{"compound": "near-interface V_O, amorphous HfO2 on 1L WSe2", "system": "5.2 Å into the amorphous HfO2 from interface 1, at a site bonded to 4 Hf", "method": "HSE06+D3(BJ)", "remark": "one site in one model; a metastable level; a nearby site is lower; a lower state of another sort isn't counted; a lower structure may be missing; this method missed its lab check", "transition level above valence band of monolayer WSe2 (+2/+1) [eV]": 1.33, "transition level below conduction band of monolayer WSe2 (+2/+1) [eV]": 0.42, "transition level above valence band of amorphous HfO2 (+2/+1) [eV]": 3.67, "transition level below conduction band of amorphous HfO2 (+2/+1) [eV]": 1.88}
{"compound": "homogeneous gas-phase reaction of the Sn(N(CH3)2)4 precursor with Si2H6 (silylated product Sn(N(CH3)2)3(SiH3), byproduct SiH3N(CH3)2)", "method": "ωB97X-D3(BJ)", "Sn-Si distance (new bond in the first product) [Å]": 2.54, "Sn-Si Mayer bond order (new bond in the first product)": 0.92, "Hirshfeld charge on the Sn in the first product [e]": 0.52, "Si-N distance (new bond in the second product) [Å]": 1.72, "Si-N Mayer bond order (new bond in the second product)": 1.11, "Hirshfeld charge on the Si in the second product [e]": 0.34}
{"compound": "amorphous HfO2 on amorphous InGa3Zn2O8", "system": "O atom (bonded to 1 Ga at 1.98 Å and 3 Hf at 2.19 to 2.35 Å; 2.2 Å from the defect's centre; 1.4 Å into the amorphous HfO2 from the interface) at an O vacancy (charge +2; 2.0 Å into the amorphous HfO2 from the interface) in a stack", "method": "PBEsol ΔSCF on HSE06 geometries", "remark": "atoms' shifts narrowly missed their lab check; one small model of the interface", "core-level O 1s binding-energy shift (relative to the same atom without the defect) [eV]": 0.27, "initial-state part of the O 1s shift (relative to the same atom without the defect) [eV]": 0.43, "final-state (screening) part of the O 1s shift (relative to the same atom without the defect) [eV]": -0.16}
{"compound": "beta-Ga2O3", "system": "Ni_Ga, octahedral Ga site, charge +1, no free-carrier scattering, 1e20 defects/cm³", "method": "PBEsol (partly with r²SCAN force constants) + T-matrix and Boltzmann transport", "remark": "the same calculation in r2SCAN missed its lab check on dopants that give free carriers; the defect's scattering is probably a little low; the change in the bonds probably reaches beyond the atoms calculated", "mean phonon-defect scattering rate from the force-constant change alone (1.5 THz) [ns⁻¹]": 0.92, "mean phonon-defect scattering rate from the force-constant change alone (2 THz) [ns⁻¹]": 3.6, "mean phonon-defect scattering rate from the force-constant change alone (3 THz) [ns⁻¹]": 11, "mean phonon-defect scattering rate from the force-constant change alone (4 THz) [ns⁻¹]": 35, "mean phonon-defect scattering rate from the force-constant change alone (6 THz) [ns⁻¹]": 68}
{"compound": "rock-salt MgO", "system": "Nb_Mg, charge +3", "method": "r²SCAN", "Bader charge of O (mean over 6 atoms 2.0 Å from the defect's centre) [e]": -1.48, "Bader charge of Mg (mean over 9 atoms 3.1 Å from the defect's centre) [e]": 1.67}
{"compound": "NiPr2⁻ + TaCl4 fragmentation channel in DEA to gaseous TaCl4(NiPr2)", "method": "r²SCAN-D4//ωB97X-D3(BJ)", "remark": "not checked against measurements", "thermochemical threshold energy at 0 K [eV]": 2.48}
{"compound": "gas-phase dissociative ionization e⁻ + TaCl4(NHMe) → TaCl3(NHMe) + Cl⁺ + 2 e⁻", "method": "CCSD(T)//ωB97X-D3(BJ)", "remark": "not checked against measurements", "thermochemical threshold energy at 0 K [eV]": 16.77}
{"compound": "Al(CH3CH(CH2)CH3)3I adsorbed on the aluminum-terminated (110) face of D0₂₃-type ZrAl3", "method": "r²SCAN+rVV10//rev-vdW-DF2", "remark": "the same calculation in rev-vdW-DF2 missed its lab check; an adsorbate has partly split", "formation energy (against Al(s), CH4(g), HI(g) and H2(g)) [eV]": 5.71}
{"compound": "Zr in place of Hf at the 180° domain wall on (010) in polar orthorhombic (Pca21) Hf0.5Zr0.5O2", "system": "with the tetragonal pattern kept and the polar layers in register, cations ordered in planes that alternate along c, at -1% biaxial strain across the polar axis, charge 0, defect at (0, 0, 0) of the non-polar parent's cell, one defect per 53 Å² of wall, wall moving with oxygen staying in its cation tetrahedron", "method": "r²SCAN on r²SCAN+rVV10 geometries", "remark": "not checked against measurements", "barrier for the wall to step through the defect (easier direction) [eV]": 0.076, "barrier for the wall to step through the defect (harder direction) [eV]": 0.109, "highest overall climb for the wall to pass the defect (easier direction) [eV]": 0.143, "highest overall climb for the wall to pass the defect (harder direction) [eV]": 0.148, "barrier for the same area of wall without the defect [eV]": 0.116}
{"compound": "gaseous VH(vinyl)3", "system": "name: hydridotrivinylvanadium", "method": "binary-encounter-Bethe (BEB) theory on G0W0 levels//ωB97X-D3(BJ)", "remark": "not checked against measurements", "electron-impact ionization rate coefficient (Maxwellian electrons, kT = 2 eV) [m³/s]": 8.5e-16, "electron-impact ionization rate coefficient (Maxwellian electrons, kT = 3 eV) [m³/s]": 5.9e-15, "electron-impact ionization rate coefficient (Maxwellian electrons, kT = 5 eV) [m³/s]": 3.4e-14, "electron-impact ionization rate coefficient (Maxwellian electrons, kT = 10 eV) [m³/s]": 1.6e-13}
{"compound": "AlH(CH2)(CH3)···OH product complex formed by gas-phase abstraction from AlH(CH3)2 by atomic oxygen", "system": "triplet", "method": "r²SCAN-D4//ωB97X-D3(BJ)", "remark": "not checked against measurements", "enthalpy at 298 K relative to the separated reactants [kJ/mol]": -267.0}
{"compound": "amorphous In-Zn oxide (In:Zn = 5:1)", "system": "H atom (neighbours In at 1.86 Å (which has 4 O), In at 2.17 Å (4 O), In at 2.43 Å (4 O); nearest O at 2.88 and 3.04 Å) at an O vacancy holding one H (charge 0; as H on metal; the missing O was bonded to 3 In; nearest metals In at 2.1 Å, In at 2.1 Å, In at 2.2 Å, In at 3.1 Å and Zn at 3.5 Å)", "method": "LAK on r²SCAN geometries", "remark": "not checked against measurements; a learned potential made the glass; the structure isn't a minimum in HSE06; it may ionize in a larger cell; this form is never the stable one in HSE06", "isotropic ¹H hyperfine coupling [MHz]": 41.7, "principal ¹H hyperfine value (smallest in size) [MHz]": 37.9, "principal ¹H hyperfine value (middle in size) [MHz]": 38.6, "principal ¹H hyperfine value (largest in size) [MHz]": 48.5}
{"compound": "adsorbate-free monoclinic HfO2(-111)", "system": "reaction WCl5 → WCl4* + Cl* (dissociative adsorption), 1.31 nm² cell", "method": "transition-state theory on ωB97M-V//r²SCAN+rVV10", "remark": "r2SCAN+rVV10 missed its lab check on barriers", "log10 of the rate constant of crossing the barrier in s⁻¹ (from the adsorbed state, 100 °C)": 6.4, "log10 of the rate constant of crossing the barrier in s⁻¹ (from the adsorbed state, 200 °C)": 7.7, "log10 of the rate constant of crossing the barrier in s⁻¹ (from the adsorbed state, 300 °C)": 8.6, "log10 of the rate constant of crossing the barrier in s⁻¹ (from the adsorbed state, 400 °C)": 9.2}
{"compound": "bare GaN (10-10) substrate", "system": "Si atom (in C2H7Si; bonded to H and 2 C, and to N of the surface) of reacted SiHMe3 (split into C2H7Si (on N) and CH3 (on Ga)), coverage 1.01 per nm²", "method": "PBEsol ΔSCF on r²SCAN+rVV10 geometries", "remark": "its lab check passed, but had no case like this; other products may be lower", "core-level Si 2p3/2 binding energy (from the vacuum level of the adsorbate-free surface, calibrated to one measured line) [eV]": 106.03}
{"compound": "bare (0001) surface of α-Al2O3", "system": "ligand transfer O* + SO2Cl2 → O-SO2Cl* + Cl*, which hands Cl to a top Al atom (originally bonded to 3 O), 1.37 nm² cell", "method": "HSE06-D3(BJ)//r²SCAN+rVV10", "remark": "not checked against measurements; includes a rearrangement of the surface", "reaction energy (from the separated reactants to the product) [eV]": -2.78}
{"compound": "Sn substituting for Ga, with F added, near the a-HfO2/a-InGaZnO4 interface", "system": "1.1 Å into the amorphous InGaZnO4 from interface 1", "method": "TASK", "remark": "one site in one model; the glass itself may hold the carrier; the passivant doesn't stay bonded at the defect; includes a wider rearrangement of the stack; involves a charge at which the stack's own anions bond to each other; the same calculation in HSE06 missed its lab check", "transition level above valence band of amorphous InGaZnO4 (+2/0) [eV]": 0.64}